DFT results

crystal & system & method & remark & result \\
\hline
oxygen vacancy in amorphous In–Ga–Zn–O (In:Ga:Zn = 1:4:1) & - & DD-PBE0 & a learned potential made the glass; not checked against measurements & standard deviation over sites of the lowest single-hop barrier (charge +2, the vacancy moves) 0.33 eV \\
amorphous InGaZnO4 & Ga atom (with a share of the trapped electrons; neighbours O at 1.96, 2.05 and 2.11 Å; nearest metal Zn at 2.54 Å; 3.35 Å from the defect) at an O vacancy (charge 0; the missing O was bonded to 2 Ga and 1 Zn; nearest metals Ga at 1.1 Å, Zn at 2.1 Å, Ga at 2.8 Å, Ga at 3.0 Å and Ga at 3.2 Å) & r²SCAN ΔSCF & not checked against measurements; a learned potential made the glass & core-level Ga 2p binding-energy shift (relative to its element's mean in the defect-free film) -0.31 eV \\
bare Cu(111) & band of the bend of CH bonded to two C (mixed with the skeletal bend at C bonded to two C and N; the 8th highest in wavenumber of 8 such; one mode per cell) at the reacting site after the step aniline → NHPh* + H* (aniline dissociates at a bond to H), 0.9 nm² cell & r²SCAN+rVV10 & the product may have lower forms & share of the named motion in the band 60 % \\
amorphous In-Ga-Zn oxide (In:Ga:Zn = 2:1:1) & In atom (bonded to 4 O; to 6 O without the defect; 2.68 Å from the defect) at an O vacancy (charge +2; the missing O was bonded to 2 In and 1 Ga; nearest metals In at 2.2 Å, Ga at 2.7 Å, Zn at 2.7 Å, In at 2.7 Å and Zn at 3.0 Å) & LAK on r²SCAN geometries & such values missed their lab check, which had only other elements; a learned potential made the glass & quadrupole coupling C_Q of ¹¹⁵In 261 MHz \\